Calculated properties

According to optB88-vdW//rev-vdW-DF2, the surface reaction AlHBr2* → AlHBr* + Br* on the Al-terminated γ-TiAl(110) surface (remark: this method puts whole depositions too far uphill) has a surface reaction energy ΔE, each adsorbate in its own cell of 0.26 eV.
At the r2SCAN+rVV10//rev-vdW-DF2 level, the reaction MoO(C6H6)* → MoO* + C6H6* on Mo(111) (remark: this method puts whole depositions too far uphill) shows a surface reaction energy ΔE, each adsorbate in its own cell of 0.25 eV.
According to RPBE//rev-vdW-DF2, CH2NCH2* → CH2NCH* + H* on the Mo/Si-terminated (110) surface of tetragonal MoSi2 (remark: not checked against measurements) has a surface reaction energy ΔE, each adsorbate in its own cell of 0.19 eV.
According to rev-vdW-DF2//r2SCAN+rVV10, the reaction O-H* + HfI4 → O-HfI3* + HI (first ligand exchange) on hydroxylated m-HfO2(-111) (2.3 terminal OH nm⁻², 2.3 bridging OH nm⁻²) (1.31 nm² surface cell) (remark: not checked against measurements) has an overall reaction energy, from separated reactants to separated products of -1.28 eV, a reaction energy for the lowest-energy site found, between separated reactants and separated products of -1.75 eV, a reaction energy to the adsorbed product state, referenced to the separated reactants, before desorption of -1.87 eV and a desorption energy E_des (gaseous product) of 0.60 eV.
According to optB88-vdW//rev-vdW-DF2, splitting of chemisorbed CH3C into adsorbed CH2C and a hydrogen adatom on Al-terminated θ-CuAl2(001) (remark: not checked against measurements) has a surface reaction energy ΔE, each adsorbate in its own cell of 0.67 eV.
According to ωB97M-V//r2SCAN+rVV10, the reaction imidazole → N2C3H3* + H* (by N-H scission, opening one of the surface's Si-O bonds) on methylated a-SiO2 (SiOCH model) with 2.8 Si-CH3 and 1.4 OH per nm² (1.45 nm² supercell) (remark: not checked against measurements; one patch of a glass that a learned potential made; the slab may have a lower form) has an adsorbed-product state energy with respect to the isolated reactants of 0.84 eV.
At the r2SCAN+rVV10//rev-vdW-DF2 level, the reaction PtF6* + Si* → PtF5* + SiF* on Si-terminated PtSi(011) (axes b < a < c) (remark: this method puts whole depositions too far uphill) shows a surface reaction energy ΔE, each adsorbate in its own cell of -2.13 eV.
According to r2SCAN+rVV10//rev-vdW-DF2, the reaction cyclo[C(CHCH)CHCHCHCH]* → cyclo[C(CHC)CHCHCHCH]* + H* on Al-terminated RuAl(100) (remark: not checked against measurements) has a surface reaction energy ΔE, each adsorbate in its own cell of 0.87 eV.
At the optB88-vdW//r2SCAN+rVV10 level, the reaction SiCl4 → SiCl3* + Cl* on bare Ge(100), with buckled dimers (p(2×2)) (1.28 nm² cell) (remark: not checked against measurements) shows an adsorbed-product state energy with respect to the isolated reactants of -1.57 eV.
At the rev-vdW-DF2 level, CH4_ad → CH3_ad + H_ad on δ-Ni2Si (100) (Ni-terminated, axes b < a < c) (remark: not checked against measurements) shows a surface reaction energy ΔE, each adsorbate in its own cell of 0.26 eV.
According to RPBE//rev-vdW-DF2, Al(CH3)Cl* → Al(CH3)* + Cl* on Al/Sc-terminated Al3Sc(111) (remark: this method puts whole depositions too far uphill) has a surface reaction energy ΔE, each adsorbate in its own cell of 0.07 eV.
According to rev-vdW-DF2, cyclo[CH2CH2CH2CH2CHCH]* → cyclo[CH2CH2CH2CHCHCH]* + H* on Co(0001) (remark: not checked against measurements) has a surface reaction energy ΔE, each adsorbate in its own cell of -0.31 eV.